DFT results

Tl$_2$GeBr$_6$ (Fm-3m) was studied in HSE06+D3, where its formation energy equals -0.8 eV per atom.

CrAl$_3$O$_6$ (R32) was studied in r²SCAN+U, where its formation energy equals -3.1 eV per atom.

RhPdKF$_6$ (Pmmm) was studied in HSE06, where its formation energy equals -1.9 eV per atom.

CoRbF$_4$ (Cmcm) was studied in r²SCAN+U, where its formation energy equals -2.5 eV per atom.